Computed values

formula & symmetry & case & theory & surface energy σ [J/m²] \\
\hline
ThLa2S5(001) slab & Pnma, no. 62 & - & r2SCAN & 0.54 \\
PtSrAs(110) slab & P2_13, no. 198 & - & r²SCAN+rVV10 & 0.97 \\
BeSiAsP(110) slab & Cc, no. 9 & - & r²SCAN+rVV10 & 1.32 \\
Zn3PtSr2(001) slab & Cm, no. 8 & - & r2SCAN & 0.52 \\
TaTiLaO6(310) slab & Pna2_1, no. 33 & - & r2SCAN & 1.08 \\
Rh3Fe13(210) slab & P4/mmm, no. 123 & - & r2SCAN & 2.54 \\
Co6Fe5Mn(100) slab & Immm, no. 71 & - & r2SCAN & 2.72 \\
Ga16Pd3Y4(110) slab & P4/mmm, no. 123 & - & r2SCAN & 1.06 \\
MgZnSeS & P3m1 & (10-10) surface & r²SCAN+rVV10 & 0.62 \\
Al2Fe3V(11-22) slab & P-3m1, no. 164 & - & r2SCAN & 2.45 \\
Bi4In4K3(101) slab & Immm, no. 71 & - & r²SCAN+rVV10 & 0.35 \\
Be2Ni3Si(10-10) slab & P-3m1, no. 164 & nonmagnetic calculation & PBEsol & 2.24 \\
RuCa4O6(10-11) slab & R-3c, no. 167 & - & r2SCAN & 1.25 \\
IrCsP(001) slab & P4/nmm, no. 129 & - & r2SCAN & 0.12 \\
dicesium selenide (Cs2Se) & Pnma, no. 62 & (102) surface & r²SCAN+rVV10 & 0.31 \\
cuprite red copper oxide(111) slab & - & - & r2SCAN & 0.83 \\